initially adsorbate-free p(2×2) asymmetric-dimer Si(100) slab with F added at an areal density of 13.5 nm⁻², one impact of a neutral 25 eV He atom, θ = 0°, impact point 0.1 Å from the uppermost Si atom, impact parameters 1.30 Å and 1.50 Å to two F atoms at +0.8 Å and +0.6 Å relative to the top, Ts = 0 K / PBEsol molecular dynamics (remark: not checked against measurements; the pseudopotentials make the closest collision's repulsion too low; one trajectory, not a mean) / He projectile depth at deepest penetration (from the topmost host atom, positive downward): -0.77 Å / maximum recoil energy ER,max over slab atoms: 7.00 eV